DFT results

[r2SCAN shifted to the HSE06 gap + spin-orbit coupling] Tl2BrCl in Fm-3m: direct absorption coefficient at 589 nm = 0.00 per μm, maximum theoretical PV efficiency for a 0.5-micrometer-thick absorber (direct absorption only) = 11.2 %
[DFT (r2SCAN)] CuRb2F6 in I4/mmm: largest spin magnetic moment in an atom-centered sphere = 0.52 μB
[hybrid DFT (HSE06)] TlTiF4 in C2/c: calculated lowest direct bandgap = 3.24 eV, calculated E_g (with SOC) = 3.04 eV
[DFT (r2SCAN)] AlNb2Ti6 in C2/m: lightness in the CIE L*a*b* color space = 79, a* = 3, b* = 2, C* (CIELAB color) = 3
[DFT (r2SCAN)] Ca3Ag4Au4 in Immm: density of electronic states at ε_F = 0.33 per eV per atom
[DFT (r2SCAN)] BiPt4P in C2/m: calculated E_g (with SOC) = 0.00 eV
[r2SCAN+rVV10] C8H18S2Te in C2/c: ΔE_f = -0.17 eV atom⁻¹
[DFT (r2SCAN)] Fe5Rh4Ir in P4/mmm: interband contribution to ε_2 at 0.5 eV = 17, interband contribution to ε_2 at 0.75 eV = 17, interband contribution to ε_2 at 1 eV = 22, interband contribution to ε_2 at 1.25 eV = 20, interband contribution to ε_2 at 1.5 eV = 22, interband contribution to ε_2 at 2 eV = 23
[r2SCAN + spin-orbit coupling] Rh4MnGe2 in R-3m: MAE/V = 0.41 MJ/m³, MAE = 0.26 meV per magnetic atom
[DFT (r2SCAN)] AuYSb in P6_3/mmc: solar absorptance of an opaque sample = 49 %, T_lum (film thickness 10 nm) = 20 %, spectral width of the hyperbolic regime = 0.00 eV, mean imaginary part of the interband dielectric function from 800 to 2500 nm = 19
[DFT (r2SCAN)] GaCuMg4 in C2/c: principal component of the electric field gradient at the copper site = -3.67 ×10²¹ V/m², EFG asymmetry parameter η at the Cu site = 0.64, magnitude of C_Q(Cu) = 19.5 MHz, maximum copper nuclear quadrupole resonance (NQR) frequency = 10.4 MHz, principal component of the electric field gradient at the gallium site = 3.54 ×10²¹ V/m², EFG asymmetry parameter η at the Ga site = 0.15
[DFT (r2SCAN)] MnMgB4 in Cmmm: product of resistivity and electron mean free path along the least favourable axis = 355 ×10⁻¹⁶ Ω m²
[DFT (r2SCAN)] IrCoCaP2 in I-4m2, iridium-193 Mössbauer spectra: Ir isomer shift relative to Ir metal = -0.18 mm/s
[r2SCAN shifted to the HSE06 gap] RhKCs2H6 in Fm-3m: RI (long-wavelength limit) = 1.85, high-frequency dielectric constant = 3.42, refractive index at 589 nm = 1.90, Abbe number V_d = 25, direct-transition absorption onset at α = 1 × 10⁴ cm⁻¹ = 4.66 eV, calculated onset–gap separation (E_onset − E_gap) = 0.55 eV
[r2SCAN+rVV10] AuSbSe in Cm: compression modulus = 39 GPa
[DFT (r2SCAN)] Hg2Nd in P6/mmm: interband contribution to ε_2 at 3 eV = 16, interband contribution to ε_2 at 5 eV = 5.9